Simulation summary

Formula & Case & Theory & Ru-C bond length in the transition state (breaking bond) [Å] & abs(ν$_{imag}$) at the TS, rigid slab [cm-1] & net QTAIM charge on the adsorbate in the transition state [e] & ΔZPE‡ (forward) [eV] \\
\hline
reaction Ru(C2H5)Cp(CO)2* → Ru(C2H5)Cp(CO)* + CO* on Ru(10-15) precovered with 1.8 (Cp) per nm² & periodic surface cell of 1.69 square nanometres & rev-vdW-DF2 & 2.44 & 82 & -0.69 & -0.01 \\